* non-crystalline ZrO2, reaction Zr-O + NH3 → Zr-NH2 + H-O of one molecule with one Zr-O bond, at the transition state for one representative 2.05 Å Zr–O bond, attacked Zr coordinated by 7 O, leaving O by 3 Zr at 98° and 140° to that bond: r²SCAN+rVV10 (remark: a learned potential made the glass; other bonds change too; the attacked bond doesn't fully break) net charge on the attacked Zr by Bader partitioning 2.65 e, net Bader charge on the departing O -1.35 e, Bader effective charge of the N atom originating from the molecule -1.49 e, Bader charge on the transferred H atom 0.55 e
* gaseous MoF2Cl, name: chlorodifluoromolybdenum: ωB97X-D3(BJ) zero point energy (ZPE) 0.138 eV
* amorphous multicomponent oxide with In, Ga and Zn cations in a mole ratio of 1:2:1, Zn atom (bonded to 4 O; to 5 O without the defect; 3.36 Å from the defect) at an O vacancy (charge 0; the missing O was bonded to 1 In and 2 Ga; nearest metals In at 1.6 Å, Ga at 1.7 Å, Ga at 2.9 Å, In at 3.1 Å and Zn at 3.4 Å): HSE06 on r²SCAN geometries (remark: such values missed their lab check; a learned potential made the glass; includes a lasting rearrangement of the glass; the sign means little, as η is near 1) ⁶⁷Zn NMR quadrupolar coupling parameter C_Q 35.5 MHz
* TiCl4 adsorbed on a bare GaN(10-10) slab, molecularly adsorbed at 1.01 per nm²: RPA+rSE@PBEsol//r²SCAN+rVV10 (remark: not checked against measurements; partly dissociated, with a bond stretched by over 18%) electronic adsorption energy ΔE_ads, exothermic negative -3.70 eV
* clean W(110), reaction HfCp(NMe2)3 → C11H22HfN3* + H* (by C-H scission; HfCp(NMe2)3 = (cyclopentadienyl)tris(dimethylamido)hafnium) at a full inhibitor layer of HCOOH (bound by HCOOH → CHO2* + ½ H2; 7.4 per nm²), less one molecule per cell,, 1.48 nm² periodic slab model: optB88-vdW//r²SCAN+rVV10 (remark: not checked against measurements) transition-state energy relative to the separated reactants -0.10 eV, Ea from the adsorbed state 1.07 eV, shift of the transition-state energy by the inhibitor, inhibited less uninhibited surface, each at its best site 2.42 eV
* gas-phase reaction Al(CH3)ClF → AlF + CH3Cl: ωB97M-V//PBE0-D3(BJ) (remark: this method missed its lab check on main-group barriers; the program warned about an electronic state; a bond opens before this saddle, over an unknown barrier) single-step activation enthalpy at 298 K 434.3 kJ/mol
* dissociation of SiCl2N(C(CH3)(NCH3))(CH3)* into SiClN(C(CH3)(NCH3))(CH3)* and Cl* on Ni/Si-terminated NiSi(111): r²SCAN+rVV10//rev-vdW-DF2 (remark: not checked against measurements) reaction energy at infinite separation of the adsorbed species -0.27 eV
* gas-phase reaction ZnMe(OSiH3) → ZnMe + OSiH3: ωB97M(2)//PBE0-D3(BJ) (remark: not checked against measurements) bond-breaking enthalpy at 298 K 462.7 kJ/mol
* clean AlN(10-10) slab, Al atom (in CH3AlCl; bonded to C and Cl, and to 2 N and Al of the surface) of reacted AlMe2Cl (split into CH3AlCl (on Al and N) and CH3 (on Al)), adsorbed at a surface density of 1.08 × 10¹⁴ per cm²: r²SCAN ΔSCF on r²SCAN+rVV10 geometries (remark: not checked against measurements; other products may be lower) Al 2p3/2 core-level shift with respect to Al bound to 2 C and Cl in gaseous dimethylaluminum chloride -1.59 eV, initial-state part of the Al 2p3/2 shift (relative to Al bonded to 2 C and Cl in gaseous AlMe2Cl) 0.07 eV, final-state (screening) part of the Al 2p3/2 shift (relative to Al bonded to 2 C and Cl in gaseous AlMe2Cl) -1.66 eV
* CH2CCH2 adsorbed on Ru(10-11): rev-vdW-DF2 (remark: this method missed its lab check on binding energies) harmonic-oscillator adsorption free energy at 10 Pa, 200 °C -1.65 eV, harmonic-oscillator adsorption free energy at 10 Pa, 300 °C -1.38 eV, harmonic-oscillator adsorption free energy at 10 Pa, 400 °C -1.11 eV
* normal Si-Si bond near the interface between SiO2 and Si0.75Ge0.25(001) strained to the Si lattice constant, 1.4 Å into Si0.75Ge0.25 from interface no. 1, site having 1 O and 3 Si atoms as bonding partners: r2SCAN (remark: one site in one model; shallow levels aren't counted) stable charge state for EF from EV to EC in Si0.75Ge0.25 0.00 e
* 3C-gallium(III) phosphide, P vacancy, defect charge +3, carrier-phonon scattering not included: HSE06 (partly with r²SCAN force constants) + T-matrix and Boltzmann transport (remark: the same calculation in r2SCAN missed its lab check on dopants that give free carriers; the defect's scattering is probably a little low; a lower structure may have been missed; this charge state may not be the stable one) lattice thermal conductivity at 300 K for a defect concentration of 1 × 10¹⁷ cm⁻³ 113 W m⁻¹ K⁻¹, phononic thermal conductivity at 300 K with 1 × 10¹⁸ defects per cubic centimeter 103 W m⁻¹ K⁻¹, κph (T = 300 K, n_def = 1 × 10¹⁹ cm⁻³) 66.4 W m⁻¹ K⁻¹, 300 K lattice thermal conductivity at a defect density of 1E20 cm-3 28.8 W m⁻¹ K⁻¹, 300 K lattice thermal conductivity at a defect density of 1E21 cm-3 10.1 W m⁻¹ K⁻¹
* NaCl-type tin antimonide: PBEsol (remark: without dispersion, so weakly bound layers or chains may lie too far apart) lattice parameter along the a axis 6.087 Å [experimental value: a = 6.142 Å (cubic B1)]
* CoAl (Pm-3m), free-standing 2.96 nm thick (100) film, 21 atomic layers, both faces Al-terminated, 300 K, current along [010]: PBEsol (remark: not checked against measurements) ballistic conductance per unit width at E − EF = -0.2 eV 16.3 G₀/nm, ballistic conductance per unit width at E − EF = -0.1 eV 18.0 G₀/nm, ballistic conductance per unit width at E − EF = +0.1 eV 24.5 G₀/nm, ballistic conductance per unit width at E − EF = +0.2 eV 32.6 G₀/nm
* isolated Kr⁰–Te⁰ atom pair, most stable electronic state found, E = 0 for the dissociated atoms: scalar-relativistic PBE0 (remark: not checked against measurements) interaction potential at an internuclear distance of 0.3 Å 10973.8 eV, interaction potential at an internuclear distance of 0.35 Å 7504.1 eV, interaction potential at an internuclear distance of 0.4 Å 5224.7 eV, interaction potential at an internuclear distance of 0.45 Å 3698.0 eV, interaction potential at an internuclear distance of 0.5 Å 2707.6 eV, interaction potential at an internuclear distance of 0.6 Å 1563.4 eV
* step c-[CH(O)CHCH2CH2CHCH](ad) → chd(ad) + O(ad) on the (211) facet of Rh, chd: 1,3-cyclohexadiene: harmonic transition-state theory on r²SCAN+rVV10//rev-vdW-DF2 (remark: the same calculation in rev-vdW-DF2 missed its lab check on barriers; the slab's lower magnetic state isn't used) log10 of the forward rate constant in s⁻¹ at 200 °C 8.4, log10 of the forward rate constant in s⁻¹ at 300 °C 9.2, log10 of the forward rate constant in s⁻¹ at 400 °C 9.8, log10 of the reverse rate constant in s⁻¹ at 300 °C, per site at unit coverages -4.0
* a-SiO2 slab with 4.1 surface OH per nm², reaction O-[C3H9Si]* + Hf(OtBu)4 → O-Hf(OtBu)3* + [C3H9Si]OtBu (Hf(OtBu)4 = tetrakis(tert-butoxo)hafnium) at a full inhibitor layer of (dimethylamino)trimethylsilane (bound by SiMe3(NMe2) + H* → SiC3H9* + C2H7N; 2.8 per nm²), 1.45 nm² supercell, gas pressure 10 Pa: transition-state theory on ωB97M-V//r²SCAN+rVV10 (remark: not checked against measurements; one patch of a glass that a learned potential made; the slab has a lower form; with estimated vibrations) log10 of net reaction events per site per second at 150 °C, disregarding competing reactions -28.6, log10 of net reaction events per site per second at 250 °C, disregarding competing reactions -24.7, log10 of net reaction events per site per second at 350 °C, disregarding competing reactions -22.1
* Mg-Zr co-doped wurtzite Al0.75Sc0.25N with 4.17% Mg and 4.17% Zr on the cation sites, zero external stress, random alloy modelled by one Al32Sc12Zr2Mg2N48 SQS: r²SCAN+rVV10 ECN(Mg) 4.0, mean bond length around Mg 2.065 Å, ECN(N) 3.8, mean bond length around N 1.944 Å
* first intermediate in the aqueous cleavage of the Ge-O bond of GeF3-OSiH3 (a cluster model of SiGe's oxide) by H2O2 (keeping its O-O bond), 3 further explicit waters, etchant at 1 mol/L, associative path; at this point: adduct: ωB97M-V/SMD//B3LYP-D4 Wiberg bond index of the Ge–O bond to the leaving group 0.69, IAO charge on the central Ge atom 1.85 e, IAO charge q(O) of the leaving atom -0.96 e
* gaseous ZnEt(iPr)⁺, doublet, cation of: ethyl(isopropyl)zinc: ωB97X-D3(BJ) shortest centre–ligand Zn–C bond distance 1.982 Å, longest Zn–C distance from the central atom to a ligand 2.151 Å, ∠C–Zn–C 179 degrees
* hydrogen interstitial (H_i) in a-In-Ga-Zn-O with In:Ga:Zn = 2:1:1, realization no. 8 of the 171-atom cell, electron chemical potential at the CBM, atomic reference ½H2: r2SCAN (remark: a learned potential made the glass; not checked against measurements; the trap may ionise in a larger cell; includes a lasting rearrangement of the glass) formation energy of a hydroxyl with two nearby trapped electrons at the most stable site in charge state -1 0.12 eV
* SiMe2Cl2 adsorbed on bare Si(100), with buckled dimers (p(2×2)), molecularly adsorbed at 0.85 per nm²: r²SCAN+rVV10 (remark: this method missed its lab check; at best metastable, as a reacted form is lower in r2SCAN+rVV10) electronic adsorption energy ΔE_ads, exothermic negative -0.60 eV
* the gas-phase dissociative electron attachment e⁻ + BMe2 → BMe + CH3⁻: CCSD(T)//ωB97X-D3(BJ) (remark: not checked against measurements) thermodynamic threshold (T = 0 K) 2.99 eV
* polar orthorhombic ZrO2 (space group 29) with cation-site Bi at 12.5% and compensating O vacancies on 3.12% of the O sublattice, at zero stress, single quasirandom Zr28Bi4O62 supercell without domain walls, tensor axes: 1 long axis, 3 along P (P = 0 in fluorite): PBEsol (remark: not checked against measurements) elastic stiffness C44 70 GPa, elastic stiffness C55 38 GPa, elastic stiffness C66 89 GPa